Computed values

We ran HSE06 on r2SCAN geometries on an In atom (bonded to 6 O; to 7 O without the defect; 2.05 Å from the defect) at an O vacancy (charge +2; the missing O was bonded to 3 In and 1 Ga; nearest metals In at 2.0 Å, In at 2.1 Å, Ga at 2.3 Å, In at 2.5 Å and Ga at 3.3 Å) in a-InGaO (In:Ga = 1:1) (remark: such values missed their lab check, which had only other elements; a learned potential made the glass) and found that its quadrupole coupling C_Q of ¹¹⁵In is 155 MHz.
We ran LAK on r2SCAN geometries on an In atom (bonded to 5 O; 3.53 Å from the defect) at an O vacancy holding one H (charge -1; as H on metal; the missing O was bonded to 2 In and 1 Zn; nearest metals In at 1.8 Å, In at 1.9 Å, Zn at 2.2 Å, Ga at 3.3 Å and Zn at 3.5 Å) in amorphous InGaZnO4 (cooled at 3 K/ps) (remark: such values missed their lab check, which had only other elements; a learned potential made the glass; it may ionize in a larger cell; metals trap two of the electrons, and in HSE06 such forms are almost never as stable as charge +1) and found that its quadrupole coupling C_Q of ¹¹⁵In is 270 MHz.
We ran LAK on r2SCAN geometries on an In atom (bonded to 5 O; to 6 O without the defect; 2.55 Å from the defect) at an O vacancy (charge 0; the missing O was bonded to 3 In; nearest metals In at 1.8 Å, In at 2.0 Å, In at 2.6 Å, In at 3.5 Å and In at 3.8 Å) in amorphous In2O3 (remark: such values missed their lab check, which had only other elements; a learned potential made the glass; the structure isn't a minimum in HSE06) and found that its quadrupole coupling C_Q of ¹¹⁵In is 275 MHz.
We ran r2SCAN on an In atom (bonded to 6 O; 2.72 Å from the defect) at interstitial H (charge +1; as a hydroxyl; nearest metals Zn at 2.3 Å, Zn at 2.4 Å, In at 2.5 Å, Zn at 2.5 Å and Zn at 2.6 Å) in a-InZnO (In:Zn = 1:2) (remark: such values missed their lab check, which had only other elements; a learned potential made the glass) and found that its quadrupole coupling C_Q of ¹¹⁵In is -92 MHz and its field-gradient asymmetry η is 0.27.
We ran r2SCAN on an In atom (bonded to 5 O; 3.09 Å from the defect) at interstitial H (charge +1; as a hydroxyl; nearest metals In at 2.6 Å, In at 2.7 Å, In at 2.7 Å, In at 3.0 Å and In at 3.1 Å) in a-InGaZnO (In:Ga:Zn = 4:1:1) (remark: such values missed their lab check, which had only other elements; a learned potential made the glass) and found that its quadrupole coupling C_Q of ¹¹⁵In is 352 MHz and its field-gradient asymmetry η is 0.10.
When an In atom (bonded to 6 O; 3.20 Å from the defect) at interstitial H (charge +1; as a hydroxyl; nearest metals Zn at 2.4 Å, Zn at 2.5 Å, Zn at 2.7 Å, Zn at 2.8 Å and Ga at 3.1 Å) in amorphous In-Ga-Zn oxide (In:Ga:Zn = 3:1:2) is calculated with r2SCAN (remark: such values missed their lab check, which had only other elements; a learned potential made the glass), the quadrupole coupling C_Q of ¹¹⁵In is -68 MHz and the field-gradient asymmetry η is 0.57.
We ran HSE06 on r2SCAN geometries on an In atom (bonded to 6 O; 3.85 Å from the defect) at interstitial H (charge +1; as a hydroxyl; nearest metals In at 2.4 Å, In at 2.4 Å, In at 2.8 Å, In at 2.9 Å and In at 2.9 Å) in a-InGaO (In:Ga = 3:1) (remark: such values missed their lab check, which had only other elements; a learned potential made the glass) and found that its quadrupole coupling C_Q of ¹¹⁵In is -134 MHz.
We ran HSE06 on r2SCAN geometries on an In atom (bonded to 5 O; to 4 O without the defect; 3.05 Å from the defect) at an O vacancy (charge +2; the missing O was bonded to 1 In and 2 Ga; nearest metals Ga at 2.4 Å, Ga at 2.6 Å, In at 2.6 Å, In at 3.0 Å and Ga at 3.1 Å) in a-InGaO (In:Ga = 1:5) (remark: such values missed their lab check, which had only other elements; a learned potential made the glass; includes a lasting rearrangement of the glass) and found that its quadrupole coupling C_Q of ¹¹⁵In is -322 MHz.